Computed values

With r²SCAN, we obtain for SSb$_{2}$Th$_{3}$Zr$_{2}$ in P4/mmm, #123 a heat of formation of -1.01 eV per atom.